Simulation summary

bare (111) face of copper, reaction hexyne → C6H9* + H* (by C-H scission; hexyne = 3-hexyne), in-plane cell area 0.88 nm² | r²SCAN+rVV10 | Bader charge of the reacting C atom at the transition state -0.04 e | Bader charge of the reacting H atom at the transition state -0.14 e
bare Ru(0001), reaction Ru(tmm)(CO)3 → C7H5O3Ru* + H* (by C-H scission; Ru(tmm)(CO)3 = tricarbonyl(trimethylenemethane)ruthenium) at a full inhibitor layer of pentanenitrile (bound by BuCN → C5H8N* + ½ H2; 2.5 per nm²), 1.57 nm² cell | r²SCAN+rVV10 | Bader charge of the reacting C atom at the transition state -0.29 e | Bader charge of the reacting H atom at the transition state -0.02 e
OH-terminated amorphous SiO2 (4.1 OH nm⁻²), reaction [C2H2O2]H* + RuO4 → [C2H2O2]ORuO2(OH)* at a full inhibitor layer of acetic acid (bound by AcOH + OH* → C2H3O2* + H2O; 3.4 per nm²), less one molecule per cell,, in-plane cell area 1.45 nm² | r²SCAN+rVV10 (remark: one patch of a glass that a learned potential made; the slab has a lower form) | Bader charge of the reacting C atom at the transition state -0.10 e | Bader charge of the reacting H atom at the transition state 0.49 e
otherwise H-passivated 4H-SiC(0001), reaction CH3Cl(g) → CH3* + Cl* (dissociative adsorption) at two neighbouring top atoms (bare Si and bare Si), in-plane supercell area 0.98 nm² | r²SCAN+rVV10 | Bader charge of the reacting C atom at the transition state 0.05 e | Bader charge of the reacting Cl atom at the transition state -0.47 e
bare (110) face of molybdenum, reaction C6H17N2Si* + H2 → SiMe2(NMe2)2 + H* at a full inhibitor layer of bis(dimethylamino)dimethylsilane (bound by SiMe2(NMe2)2 → SiC6H17N2* + ½ H2; 2.0 per nm²), in-plane cell area 1.54 nm² | r²SCAN+rVV10 | Bader charge of the reacting C atom at the transition state -1.03 e
bare TiN(100), reaction Mo(PhEt)2 → C16H19Mo* + H* (by C-H scission, on the surface's metal atoms; Mo(PhEt)2 = bis(ethylbenzene)molybdenum) at a full inhibitor layer of 3-hexyne (bound by hexyne → C6H9* + ½ H2; 2.8 per nm²), less one molecule per cell,, 1.78 nm² cell | r²SCAN+rVV10 (remark: an unconfirmed saddle) | Bader charge of the reacting C atom at the transition state -0.28 e | Bader charge of the reacting H atom at the transition state -0.12 e
bare W(110), reaction HfCp2Cl2 → C10H9Cl2Hf* + H* (by C-H scission; HfCp2Cl2 = dichlorobis(cyclopentadienyl)hafnium) at a full inhibitor layer of acetylacetone (enol) (bound by Hacac → C5H7O2* + ½ H2; 2.7 per nm²), 1.48 nm² cell | r²SCAN+rVV10 | Bader charge of the reacting C atom at the transition state -0.30 e | Bader charge of the reacting H atom at the transition state -0.12 e
bare (111) face of platinum, reaction EtOH → C2H5O* + H* (by C-H scission; EtOH = ethanol), in-plane cell area 1.07 nm² | r²SCAN+rVV10 (remark: its electronic state is in doubt) | Bader charge of the reacting C atom at the transition state 0.60 e | Bader charge of the reacting H atom at the transition state 0.03 e